Computed values

| Compound | Space group | System | Functional | Heat of formation [eV/atom] | experiment |
|---|---|---|---|---|---|
| BaGe2S5 | C2, #5 | - | r2SCANh | -0.99 | - |
| USbSe | P4/nmm | - | PBE | -0.81 | - |
| Ra2P2S6 | P21/c, #14 | - | r2SCAN+rVV10 | -1.37 | - |
| Al(OH)3 | R3c, #161 | spin-restricted | r2SCAN+U+rVV10 | -1.92 | Al(OH)3 (gibbsite, P21/c): formation enthalpy = -1.9081 eV/atom (298 K) |